Formula & System & Method & Remark & Result \\
\hline
clean TiN (100) facet & bis(tert-butylimido)bis(dimethylamido)molybdenum adsorbed on a full inhibitor layer of acetylacetone (enol) (bound by Hacac → C5H7O2* + ½ H2; 3.4 per nm²), 10 Pa gas pressure, 1.78 nm² cell & transition-state theory on r²SCAN+rVV10 & not checked against measurements; its electronic state is in doubt; with estimated vibrations & log10 θ$_{eq}$ of the intact molecule at 250 °C, neglecting reactions -8.9 \\
β-Si$_{3}$N$_{4}$(0001) surface with OH and NH densities of 6.0 and 6.0 nm⁻², respectively & tricarbonyl(trimethylenemethane)ruthenium adsorbed on a full inhibitor layer of (dimethylamino)trimethylsilane (bound by SiMe3(NMe2) + H* → SiC3H9* + C2H7N; 2.0 per nm²), less one molecule per cell,, 10 Pa gas pressure, 1.50 nm² cell & transition-state theory on r²SCAN+rVV10 & not checked against measurements; the slab has a lower form; with estimated vibrations & log10 θ$_{eq}$ of the intact molecule at 250 °C, neglecting reactions -7.7 \\
OH-terminated amorphous SiO$_{2}$ (4.1 OH nm⁻²) & bis(cyclopentadienyl)cobalt adsorbed on a full inhibitor layer of bis(dimethylamino)dimethylsilane (bound by SiMe2(NMe2)2 + H* → SiC4H12N* + C2H7N; 2.1 per nm²), 10 Pa gas pressure, 1.45 nm² cell & transition-state theory on optB88-vdW//r²SCAN+rVV10 & not checked against measurements; one patch of a glass that a learned potential made; the slab has a lower form; with estimated vibrations & log10 θ$_{eq}$ of the intact molecule at 250 °C, neglecting reactions -3.7 \\
clean (0001) surface of ruthenium & (cyclopentadienyl)trimethoxohafnium adsorbed on a full inhibitor layer of butanethiol (bound by BuSH → C4H9S* + ½ H2; 5.7 per nm²), less one molecule per cell,, 10 Pa gas pressure, 1.57 nm² cell & transition-state theory on r²SCAN+rVV10 & not checked against measurements; with estimated vibrations & log10 θ$_{eq}$ of the intact molecule at 250 °C, neglecting reactions -8.3 \\
hydroxylated monoclinic ZrO$_{2}$($\bar{1}$11) with 4.5 bridging OH nm⁻² & HfI4 adsorbed, 10 Pa gas pressure, 1.33 nm² cell & transition-state theory on r²SCAN+rVV10 & not checked against measurements; includes a rearrangement of the surface & log10 θ$_{eq}$ of the intact molecule at 250 °C, neglecting reactions 0.0 \\
OH-terminated amorphous Al$_{2}$O$_{3}$ (7.2 OH nm⁻²) & bis(ethylbenzene)molybdenum adsorbed on a full inhibitor layer of acetic acid (bound by AcOH + OH* → C2H3O2* + H2O; 5.4 per nm²), 10 Pa gas pressure, 1.11 nm² cell & transition-state theory on HSE06-D3(BJ)//r²SCAN+rVV10 & not checked against measurements; one patch of a glass that a learned potential made; the reference layer relaxed to a lower form; the slab has a lower form; with estimated vibrations & log10 θ$_{eq}$ of the intact molecule at 250 °C, neglecting reactions -7.8 \\
clean (110) surface of tungsten & bis(cyclopentadienyl)ruthenium adsorbed, 10 Pa gas pressure, 1.13 nm² cell & transition-state theory on optB88-vdW//r²SCAN+rVV10 & not checked against measurements; crowded by its periodic images; the adsorbed molecule has a nearly broken bond & log10 θ$_{eq}$ of the intact molecule at 250 °C, neglecting reactions 0.0 \\
OH-terminated amorphous HfO$_{2}$ (6.7 OH nm⁻²) & methoxo(methyl)bis(methylcyclopentadienyl)hafnium adsorbed on a full inhibitor layer of aniline (bound by aniline + OH* → C6H6N* + H2O; 4.2 per nm²), 10 Pa gas pressure, 1.19 nm² cell & transition-state theory on HSE06-D3(BJ)//r²SCAN+rVV10 & not checked against measurements; one patch of a glass that a learned potential made; with estimated vibrations & log10 θ$_{eq}$ of the intact molecule at 250 °C, neglecting reactions -7.5 \\
clean (111) surface of copper & HfCl4 adsorbed on a full inhibitor layer of iodoethane (bound by EtI → C2H5* + I*; 2.7 per nm²), 10 Pa gas pressure, 1.48 nm² cell & transition-state theory on r²SCAN+rVV10 & not checked against measurements; the inhibitors move aside, over an unknown barrier; with estimated vibrations & log10 θ$_{eq}$ of the intact molecule at 250 °C, neglecting reactions -8.3 \\
amorphous WO$_{3}$ with 4.1 OH/nm² (model of the native oxide on W) & bis(ethylcyclopentadienyl)ruthenium adsorbed on a full inhibitor layer of bis(dimethylamino)dimethylsilane (bound by SiMe2(NMe2)2 + 2 H* → SiC4H13N* + C2H7N; 2.0 per nm²), less one molecule per cell,, 10 Pa gas pressure, 1.46 nm² cell & transition-state theory on HSE06-D3(BJ)//r²SCAN+rVV10 & not checked against measurements; one patch of a glass that a learned potential made; with estimated vibrations & log10 θ$_{eq}$ of the intact molecule at 250 °C, neglecting reactions -3.7 \\
buckled-dimer p(2×2) phase of the clean (100) face of germanium & BCl3 adsorbed, 10 Pa gas pressure, 1.28 nm² cell & transition-state theory on optB88-vdW//r²SCAN+rVV10 & not checked against measurements; the adsorbed molecule has a nearly broken bond & log10 θ$_{eq}$ of the intact molecule at 250 °C, neglecting reactions -3.9 \\
H-covered Si$_{0.5}$Ge$_{0.5}$(100)-(2×1) in which both atoms of every dimer carry one H each & tricarbonyl(trimethylenemethane)ruthenium adsorbed, 10 Pa gas pressure, 1.22 nm² cell & transition-state theory on HSE06-D3(BJ)//r²SCAN+rVV10 & not checked against measurements; one random arrangement of the alloy & log10 θ$_{eq}$ of the intact molecule at 250 °C, neglecting reactions -8.5 \\
OH-terminated amorphous TiO$_{2}$ (4.1 OH nm⁻²) & (ethylcyclopentadienyl)(pyrrolyl)ruthenium adsorbed, 10 Pa gas pressure, 1.46 nm² cell & transition-state theory on HSE06-D3(BJ)//r²SCAN+rVV10 & not checked against measurements; one patch of a glass that a learned potential made & log10 θ$_{eq}$ of the intact molecule at 250 °C, neglecting reactions 0.0 \\
amorphous Si$_{2}$N$_{2}$O (1.7 NH$_{2}$/nm², 3.4 OH/nm², 3.4 NH/nm²) & tricarbonyl(trimethylenemethane)ruthenium adsorbed on a full inhibitor layer of (dimethylamino)trimethylsilane (bound by SiMe3(NMe2) + H* → SiC3H9* + C2H7N; 2.5 per nm²), 10 Pa gas pressure, 1.18 nm² cell & transition-state theory on rev-vdW-DF2//r²SCAN+rVV10 & not checked against measurements; one patch of a glass that a learned potential made; the slab has a lower form; with estimated vibrations & log10 θ$_{eq}$ of the intact molecule at 250 °C, neglecting reactions -11.0 \\
clean (110) surface of molybdenum & MoCl5 adsorbed on a full inhibitor layer of tris(dimethylamino)(methyl)silane (bound by SiMe(NMe2)3 → SiC5H15N2* + C2H6N*; 1.3 per nm²), 10 Pa gas pressure, 1.54 nm² cell & transition-state theory on r²SCAN+rVV10 & not checked against measurements; the adsorbed precursor is ionized, so this holds only at about one per cell; with estimated vibrations & log10 θ$_{eq}$ of the intact molecule at 400 °C, neglecting reactions 0.0 \\
OH-passivated 4H-SiC(0001) (one Si–OH bond per topmost Si) & tetrakis(dimethylamido)hafnium adsorbed, 10 Pa gas pressure, 0.98 nm² cell & transition-state theory on ωB97M-V//r²SCAN+rVV10 & not checked against measurements; on the hexagonally stacked one of this polytype's two terraces & log10 θ$_{eq}$ of the intact molecule at 250 °C, neglecting reactions -9.9 \\
clean TiSi$_{2}$(001) with the C54 structure & tetrakis(dimethylamido)hafnium adsorbed on a full inhibitor layer of trimethoxy(propyl)silane (bound by Si(nPr)(OMe)3 → SiC5H13O2* + CH3O*; 1.3 per nm²), less one molecule per cell,, 10 Pa gas pressure, 1.57 nm² cell & transition-state theory on rev-vdW-DF2//r²SCAN+rVV10 & not checked against measurements; the slab has a lower form; with estimated vibrations & log10 θ$_{eq}$ of the intact molecule at 250 °C, neglecting reactions 0.0 \\
clean (111) surface of platinum & tricarbonyl(trimethylenemethane)ruthenium adsorbed on a full inhibitor layer of (dimethylamino)trimethylsilane (bound by SiMe3(NMe2) → SiC5H14N* + ½ H2; 1.8 per nm²), less one molecule per cell,, 10 Pa gas pressure, 1.67 nm² cell & transition-state theory on rev-vdW-DF2//r²SCAN+rVV10 & not checked against measurements; with estimated vibrations & log10 θ$_{eq}$ of the intact molecule at 250 °C, neglecting reactions 0.0 \\
Cu2O(100) with 5.6 bridging OH per nm² (a model of copper's native oxide) & bis(ethylcyclopentadienyl)ruthenium adsorbed on a full inhibitor layer of acetylacetone (enol) (bound by Hacac + OH* → C5H7O2* + H2O; 2.8 per nm²), less one molecule per cell,, 1.43 nm² cell, gas at 10 Pa & transition-state theory on optB88-vdW//r²SCAN+rVV10 & not checked against measurements; with estimated vibrations & log10 θ$_{eq}$ of the intact molecule at 250 °C, neglecting reactions -4.5 \\